* Mo(110)-(2×1)-O (0.5 ML, threefold hollow sites), reaction MoCl5 → MoCl4* + Cl* at a full inhibitor layer of aniline (bound by aniline → C6H6N* + ½ H2; 3.9 per nm²), less one molecule per cell,, 10 Pa gas pressure, 1.82 nm² cell: transition-state theory on optB88-vdW//r2SCAN+rVV10 (remark: not checked against measurements; the adsorbed precursor is ionized, so this holds only at about one per cell; with estimated vibrations) log10 of the forward rate per site in s⁻¹ at 400 °C, ignoring the reverse reaction 4.1
* clean TiN(100) surface, reaction [C4H4N]* + MoO2Cl2 → Cl* + [C4H4N]MoO2Cl* at a full inhibitor layer of pyrrole (bound by pyrrole → C4H4N* + ½ H2; 3.9 per nm²), less one molecule per cell,, 10 Pa gas pressure, 1.78 nm² cell: transition-state theory on rev-vdW-DF2//r2SCAN+rVV10 (remark: not checked against measurements; from a constrained structure, not a true saddle; no saddle was found; with estimated vibrations) log10 of the forward rate per site in s⁻¹ at 400 °C, ignoring the reverse reaction 4.2